Simulation summary

Within MACE-MPA-0 (machine-learned potential), Al2NiIr2MnZr2 (Fmm2, orthorhombic) is found to have a Hill-averaged shear modulus GH of 52.94 GPa, an aggregate Young's modulus Y (VRH) of 142.8 GPa, a ν (Hill average) of 0.349, a longitudinal wave velocity of the polycrystalline aggregate of 4.786 km/s, a polycrystalline shear wave velocity of 2.307 km/s and a Debye temperature from elastic wave velocities of 310.8 K. Within PET-OMAD-S (machine-learned potential), Na2O (Pnma) is found to have a Hill-averaged shear modulus GH of 18.03 GPa, an aggregate Young's modulus Y (VRH) of 47.39 GPa, a ν (Hill average) of 0.314, a longitudinal wave velocity of the polycrystalline aggregate of 5.070 km/s, a polycrystalline shear wave velocity of 2.640 km/s and a Debye temperature from elastic wave velocities of 371.6 K. TbPdC2 (Amm2) was studied in SevenNet-0 (machine-learned potential), where its Hill-averaged shear modulus GH equals 43.85 GPa, its aggregate Young's modulus Y (VRH) equals 118.2 GPa, its ν (Hill average) equals 0.347, its longitudinal wave velocity of the polycrystalline aggregate equals 4.664 km/s, its polycrystalline shear wave velocity equals 2.255 km/s and its Debye temperature from elastic wave velocities equals 313.6 K. Within PBEsol, HgCu2SiSe4 (I-42m, tetragonal) is found to have a Hill-averaged shear modulus GH of 25.07 GPa, an aggregate Young's modulus Y (VRH) of 67.14 GPa, a C11 of 92.25 GPa, a C12 of 60.03 GPa, a C13 of 59.17 GPa and a C33 of 84.83 GPa. As measured, SrMoO4 (I41/a) has a shear modulus of 33 GPa and a Young's modulus of 87 GPa. strontium molybdate (SrMoO4) (I41/amd, tetragonal) was studied in r2SCAN, where its Hill-averaged shear modulus GH equals 23.22 GPa, its aggregate Young's modulus Y (VRH) equals 62.52 GPa, its C11 equals 130.9 GPa, its C12 equals 23.67 GPa and its C13 equals 38.34 GPa. Cu5Cr (C2/m, monoclinic) was studied in SevenNet-0 (machine-learned potential), where its Hill-averaged shear modulus GH equals 36.34 GPa, its aggregate Young's modulus Y (VRH) equals 99.86 GPa, its maximum zone-centre vibrational frequency of the computational cell equals 232.1 1/cm, its ν (Hill average) equals 0.374, its longitudinal wave velocity of the polycrystalline aggregate equals 4.605 km/s and its polycrystalline shear wave velocity equals 2.066 km/s. Within PET-OMat-S (machine-learned potential), NiCoFe2B4 (Amm2, orthorhombic) is found to have a Hill-averaged shear modulus GH of 143.7 GPa, an aggregate Young's modulus Y (VRH) of 366.2 GPa, a ν (Hill average) of 0.275, a longitudinal wave velocity of the polycrystalline aggregate of 8.034 km/s, a polycrystalline shear wave velocity of 4.479 km/s and a Debye temperature from elastic wave velocities of 745.5 K. AlGa2InSb4 (Aem2, orthorhombic) was studied in SevenNet-l3i5+D3(BJ) (machine-learned potential), where its Hill-averaged shear modulus GH equals 15.95 GPa, its aggregate Young's modulus Y (VRH) equals 42.55 GPa, its maximum zone-centre vibrational frequency of the computational cell equals 288.6 1/cm, its total energy with respect to the I-4-ordered phase equals 3.652 meV/atom, its ν (Hill average) equals 0.334 and its Vickers hardness predicted by an empirical model equals 2.408 GPa. AuAgCu8 (P2/m, monoclinic) was studied in SevenNet-0 (machine-learned potential), where its Hill-averaged shear modulus GH equals 35.92 GPa, its aggregate Young's modulus Y (VRH) equals 99.25 GPa, its ν (Hill average) equals 0.382, its longitudinal wave velocity of the polycrystalline aggregate equals 4.300 km/s, its polycrystalline shear wave velocity equals 1.881 km/s and its Debye temperature from elastic wave velocities equals 266.9 K. CoRuMo (Amm2, orthorhombic) was studied in MACE-MPA-0 (machine-learned potential), where its Hill-averaged shear modulus GH equals 97.44 GPa, its aggregate Young's modulus Y (VRH) equals 261.3 GPa, its ν (Hill average) equals 0.341, its longitudinal wave velocity of the polycrystalline aggregate equals 6.175 km/s, its polycrystalline shear wave velocity equals 3.035 km/s and its Debye temperature from elastic wave velocities equals 427.3 K. Within rVV10, C5H10F6N2O4Se2 (P21/c) is found to have a Hill-averaged shear modulus GH of 4.09 GPa, an aggregate Young's modulus Y (VRH) of 10.79 GPa and a ν (Hill average) of 0.320. GaAlS2Se (Cm, monoclinic) was studied in PBEsol, where its Hill-averaged shear modulus GH equals 20.94 GPa, its aggregate Young's modulus Y (VRH) equals 52.06 GPa, its ν (Hill average) equals 0.243, its longitudinal wave velocity of the polycrystalline aggregate equals 4.163 km/s and its polycrystalline shear wave velocity equals 2.426 km/s. Within PET-OMat-S (machine-learned potential), Ga2V5C3 (R-3m, rhombohedral) is found to have a Hill-averaged shear modulus GH of 123.4 GPa, an aggregate Young's modulus Y (VRH) of 299.0 GPa, a C11 of 325.0 GPa, a C12 of 77.12 GPa, a C13 of 115.3 GPa and a C33 of 288.1 GPa. PdBaP (P63/mmc, hexagonal) was studied in MACE-MPA-0 (machine-learned potential), where its Hill-averaged shear modulus GH equals 27.38 GPa, its aggregate Young's modulus Y (VRH) equals 72.27 GPa, its C11 equals 118.5 GPa, its C12 equals 63.31 GPa, its C13 equals 40.23 GPa and its C33 equals 90.08 GPa. Within MEAM (force field), Mn2CoNi9 (P4/mmm) is found to have a Hill-averaged shear modulus GH of 78.15 GPa, an aggregate Young's modulus Y (VRH) of 205.1 GPa, a C11 of 250.0 GPa, a C12 of 147.9 GPa, a C13 of 148.3 GPa and a C33 of 249.7 GPa. Within PET-OMat-S (machine-learned potential), Co3Ir2 (I4/mmm, tetragonal) is found to have a Hill-averaged shear modulus GH of 135.6 GPa, an aggregate Young's modulus Y (VRH) of 338.3 GPa, a C11 of 429.2 GPa, a C12 of 100.3 GPa, a C13 of 167.1 GPa and a C33 of 292.4 GPa.